Compound  Symmetry  Case  Functional  Remark  Result
Al7P6As  R3m  neutral As-on-Al antisite (site 4 of 7), supercell size: 56 atoms  GGA-PBEsol  doubtful  net μ_spin per cell 0.201 μ_B; largest single-site spin moment (m_max) 0.028 μ_B
Ruddlesden-Popper Ba2SnO4  -  Co substitutional on Sn, site fraction 1/5  PBEsol+U  -  net μ_spin per cell 5 μ_B; largest single-site spin moment (m_max) 3.244 μ_B
Sn4PtS10  P-3m1  neutral Sn vacancy defect (site 1 of 2), supercell size: 45 atoms  HLE16  doubtful  net μ_spin per cell 2.001 μ_B; largest single-site spin moment (m_max) 0.606 μ_B
D03 Fe3Al  -  neutral O interstitial defect, supercell size: 32 atoms  HSE  -  net μ_spin per cell 64.64 μ_B; largest single-site spin moment (m_max) 2.959 μ_B
Cs2SnCl6  P-3m1  neutral interstitial Cs, supercell size: 27 atoms  r²SCAN  -  net μ_spin per cell 1 μ_B; largest single-site spin moment (m_max) 0.288 μ_B
SrBiBS4  P-1  neutral S-on-Bi antisite, supercell size: 28 atoms  GGA-PBEsol  -  net μ_spin per cell 1 μ_B; largest single-site spin moment (m_max) 0.209 μ_B
Na2Ti6O13  C2/m  neutral Ti-on-Na antisite, supercell size: 42 atoms  r2SCAN+D3(BJ)-ATM  -  net μ_spin per cell 3 μ_B; largest single-site spin moment (m_max) 1.280 μ_B
RbCrC2O6  R-3  neutral Cr vacancy defect, supercell size: 40 atoms  LDA  -  net μ_spin per cell 6 μ_B; largest single-site spin moment (m_max) 2.336 μ_B
CaF2  Fm-3m  Ru substitutional on Ca, site fraction 1/8  HSE  -  net μ_spin per cell 4 μ_B; largest single-site spin moment (m_max) 3.536 μ_B
Sr2LuBiO6  R-3  Sn substitutional on Bi, site fraction 1/4  r²SCAN  -  net μ_spin per cell 0.999 μ_B; largest single-site spin moment (m_max) 0.094 μ_B
NaAgV2O4F4  P2/c  Pb substituting for Ag, 1 in 4  r2SCAN+rVV10  -  net μ_spin per cell 1 μ_B; largest single-site spin moment (m_max) 0.376 μ_B
Fr2MnCl4  I4/mmm  S substituting for Cl (next to 1 Mn), 1 in 16  GGA-PBEsol  -  net μ_spin per cell 1 μ_B; largest single-site spin moment (m_max) 4.340 μ_B
hexagonal LiO  -  Pb substitutional on Li (site 1 of 2), site fraction 1/36  GGA-PBEsol  -  net μ_spin per cell 1 μ_B; largest single-site spin moment (m_max) 0.069 μ_B
KMgCl3  P4/mbm  Te substitutional on Cl (4-fold site), site fraction 1/24  vdW-DF-cx  -  net μ_spin per cell 1 μ_B; largest single-site spin moment (m_max) 0.778 μ_B
Tl2ReBr6  C2/m  Se substituting for Br (site 1 of 2), 1 in 24  LDA  not the ground state; doubtful: the moment doesn't fit the electron count, so bands are partly filled on this k-mesh  net μ_spin per cell 9.921 μ_B; largest single-site spin moment (m_max) 2.097 μ_B
Sr2PtH6  Cmce  neutral interstitial H, supercell size: 36 atoms  MGGAC  doubtful  net μ_spin per cell 0.336 μ_B; largest single-site spin moment (m_max) 0.101 μ_B
AuCoO2  P6_3/mmc  neutral Co-on-Au antisite, supercell size: 32 atoms  r²SCAN  -  net μ_spin per cell 2 μ_B
beta-FeB4O7  -  Mn substitutional on Fe, site fraction 1/4  r2SCAN+rVV10  -  net μ_spin per cell 17 μ_B; largest single-site spin moment (m_max) 4.336 μ_B
Eu2CoS2Te2O14  P-1  Cl substitutional on O (site 7 of 7), site fraction 1/28  r²SCAN  doubtful  net μ_spin per cell 31.83 μ_B; largest single-site spin moment (m_max) 6.303 μ_B
In3Ga2N5  R3m  S substituting for N (site 3 of 5), 20% S  GGA-PBEsol  doubtful  net μ_spin per cell 0.281 μ_B; largest single-site spin moment (m_max) 0.064 μ_B
Ca3Sb2S4Te2  R-3m  P substitutional on S (next to 3 Ca and 3 Sb), site fraction 1/16  BEEF-vdW  -  net μ_spin per cell 0.980 μ_B; largest single-site spin moment (m_max) 0.147 μ_B
CsVCl6  F-43m  Mo substitutional on vanadium, site fraction 1/4  SCAN  -  net μ_spin per cell 1 μ_B; largest single-site spin moment (m_max) 0.784 μ_B
CoAlCl6  -  Zn substitutional on Co in a sheet, site fraction 1/4  GGA-PBEsol  -  net μ_spin per cell 1 μ_B; largest single-site spin moment (m_max) 0.217 μ_B
zincblende ZnS  -  As substitutional on Zn, site fraction 1/27  PBEsol+SOC  doubtful: the moment doesn't fit the electron count, so bands are partly filled on this k-mesh  net μ_spin per cell 0.725 μ_B; largest single-site spin moment (m_max) 0.193 μ_B; maximum absolute local orbital moment 0.009 μ_B